DFT results

Formula & Case & Theory & Remark & Result \\
\hline
amorphous multicomponent oxide with In, Ga and Zn cations in a mole ratio of 10:1:1 & In atom (bonded to 5 O at 2.04 to 2.23 Å), undefected host, quenched structure no. 4 & LAK on r2SCAN geometries & such values missed their lab check, which had only other elements; a learned potential made the glass & ¹¹⁵In C_Q 293 MHz \\
reduced-density amorphous InGaZnO$_{4}$ (ρ = 5.24 g cm⁻³) & O atom (bonded to 3 In; 1.97 Å from the defect) at an O vacancy (charge +2; the missing O was bonded to 3 In and 1 Zn; nearest metals In at 2.4 Å, In at 2.6 Å, Zn at 2.8 Å, In at 3.2 Å and Zn at 3.3 Å) & HSE06 on r2SCAN geometries & such values missed their lab check; a learned potential made the glass; includes a lasting rearrangement of the glass & electric quadrupole coupling constant C_Q of the O-17 nucleus 5.42 MHz \\
tetragonal (P42/nmc) Hf0.5Zr0.5O2 with Ca on 3.12% of the cation sites and compensating vacancies on 1.56% of the O sites & clamped to the polar phase's (111) plane at 0% biaxial strain, in its own lowest orientation, one quasi-random Zr16Hf15CaO63 cell & r2SCAN+rVV10 & not checked against measurements & shortest axis of the pseudocubic unit cell 5.070 Å; intermediate axis length of the pseudocubic unit cell 5.071 Å; maximum pseudocubic lattice parameter 5.190 Å \\
three-layer MoSe$_{2}$/WSe$_{2}$/WSe$_{2}$ vdW heterostack with MoSe$_{2}$ at the bottom and stacking order AbA-CaC-AbA & stacking written from the bottom layer up, anion sites capitalized, lattice mismatch fully accommodated by strain & rev-vdW-DF2 & not checked against measurements & van der Waals gap between the facing atomic planes of layers 1 and 2 from the bottom 3.165 Å; van der Waals gap between the facing atomic planes of layers 2 and 3 from the bottom 3.185 Å \\
Langmuir–Hinshelwood step HCl* + O* → OH* + Cl* on Si-terminated Mo$_{3}$Si(110) & - & rev-vdW-DF2 & not checked against measurements & ΔE of reaction with adsorbates at infinite separation -0.91 eV \\
gas-phase reaction TiF4 + H2 → TiHF3 + HF & - & transition-state theory on CCSD(T)//PBE0-D3(BJ) & not checked against measurements; the saddle lies below the separated products & decadic logarithm of the rate per molecule (s⁻¹) at T = 200 °C with 100 Pa of the co-reactant -15.4; decadic logarithm of the rate per molecule (s⁻¹) at T = 300 °C with 100 Pa of the co-reactant -11.9; decadic logarithm of the rate per molecule (s⁻¹) at T = 400 °C with 100 Pa of the co-reactant -9.4 \\
α-cristobalite SiO2(101) with 4.9 NH2 per nm² & band of the Hf-N stretch of N bonded to two C and Hf (mixed with the rock of CH3 bonded to C; rock of CH3 bonded to N; 2 modes per cell) at the reacting site after the step N-H* + Hf(NEtMe)4 → N-Hf(NEtMe)3* + HNEtMe, 1.6 nm² cell & rev-vdW-DF2 & one of several forms of this termination; the product may have lower forms & average length of the stretching bonds 2.073 Å \\
unfunctionalized (10$\bar{1}$0) face of ZnO in the wurtzite structure & surface O atom (bonded to 3 Zn, and to Hf of the adsorbate; level with the adsorbate-free surface's top heavy atom; one of 2 alike) beside the adsorbed product of the step HfCl4 → HfCl3* + Cl*, 0.75 nm⁻² coverage & r2SCAN+rVV10 & the product may have lower forms & O-Zn bond length (min) 2.04 Å; maximum O–Zn bond length 2.10 Å; bond length between surface O and adsorbate Hf 2.00 Å \\